First-principles data

Calculations on S2V3 in I4/mmm with r²SCAN+rVV10 yield a formation energy per atom of -0.89 eV per atom.
Calculations on TiAl2Si in I-4m2 with PBEsol+SOC yield a formation energy per atom of -0.46 eV per atom.
With DFT (LDA), we obtain for IrPt3Si8 in Pm-3m a volume per atom of 15.4 Å3/atom.
With PBEsol0, we obtain for F6MoSb in R-3 (remark: doubtful: it relaxed to a cell whose proportions differ from the given one's by over 8%) a volume per atom of 17.4 Å3/atom.
With TPSS, we obtain for Cl2Cs2F4Te in I4/mmm (remark: doubtful) an electron effective mass m* of 1.97 m_0.
With M06-2X, we obtain for AlB4N5 in I-4m2 a calculated band gap of 7.61 eV.
Calculations on Pt2RhZn in Cmmm ((001) biaxial strain, ε = -4.5%) with DFT-HSE06 yield a calculated band gap of 0.00 eV.
With PBEsol on HSE06 bands + SOC, we obtain for C2GeSi in R3m (remark: doubtful) a direction-averaged μe at 300 K of 888.0 cm²/(V s), an electron mobility in the ab plane at 300 K of 786.5 cm²/(V s), a 300 K electron mobility along the crystallographic c-axis of 1091 cm²/(V s), a one-third of the trace of the hole mobility tensor at 300 K of 325.7 cm²/(V s), an in-plane (ab) hole mobility at 300 K of 463.0 cm²/(V s) and a μh along c at 300 K of 51.15 cm²/(V s).
With DFT-PBEsol, we obtain for Si2Ti2V in P4/mbm a formation energy per atom of -0.77 eV per atom.
Calculations on GaAl3N4 in P3m1 (+2.4% uniaxial strain along [0001]) with PET-MAD-S 1.6 (machine-learned potential) yield an elastic strain energy of 6.431 meV atom⁻¹ and a uniaxial stress (tension positive) of 8.103 GPa.
Calculations on O3Rb2Te in P321 ((0001) biaxial strain, ε = -1.5%) with HISS yield a lowest zone-center optical phonon frequency (negative if imaginary) of 59.14 cm^-1.
With DFT-r2SCAN, we obtain for OSr in P63mc (fixed BaO cell) a calculated band gap of 2.52 eV. In the lab, unstrained OSr (Fm-3m) shows a band gap of 5.8 eV.
Calculations on CdSe in P42/mnm with HSE12 yield a calculated band gap of 1.97 eV. In experiments on CdSe (phase not stated), the band gap is 1.74 eV (direct, approximate).
Calculations on Fe2Ni3Pt in P4/mmm with DFT (LDA) yield a net magnetic moment μ of 1.20 μB/atom.
With PET-OMat-S (machine-learned potential), we obtain for Ba2IN2 in C2/c a formation energy per atom of -1.05 eV per atom.
With DFT-r2SCAN, we obtain for Al2B4Cr3Mn in Cm a volume per atom of 9.2 Å3/atom.
With HISS+SOC, we obtain for In5LuRu in P4/mmm a volume per atom of 22.1 Å3/atom.
Calculations on AlInN2 in P3m1 with PET-MAD-S 1.6 (machine-learned potential) yield a lattice thermal conductivity at 300 K, averaged over x, y and z of 98.36 W m⁻¹ K⁻¹, a lattice thermal conductivity perpendicular to the c axis at 300 K of 107.1 W m⁻¹ K⁻¹, a κph ∥ c at 300 K of 80.95 W m⁻¹ K⁻¹ and a mean κ_lat of the monoisotopic crystal at T = 300 K of 99.48 W m⁻¹ K⁻¹.
Calculations on Mg2Zn2STe3 in Pmm2 (on the lattice of Mg2Cd2STe3) with r²SCAN-L yield a calculated smallest direct gap of 1.379 eV.
With DFT-HSE06, we obtain for Cd2HgMg2Se5 in Imm2 a calculated smallest direct gap of 1.904 eV.
With HISS+SOC, we obtain for CoHfP2Ru in I-4m2 a DOS near EF (about ±0.2 eV) of 0.260 states/eV per atom.
With PET-MAD-S 1.6 (machine-learned potential), we obtain for Mg2ZnPb3Se3Te3 in P31m a formation energy per atom of -0.78 eV per atom.
With r²SCAN+rVV10, we obtain for WFe2 in Fd-3m a DOS near EF (about ±0.2 eV) of 0.976 states/eV per atom, a spin polarization around the Fermi energy of 2.41 % and a maximum atom-resolved spin moment of 2.462 μ_B.
Calculations on CdLiRbSe2 in I-4m2 with DFT-PBEsol yield a volume per atom of 26.1 Å3/atom.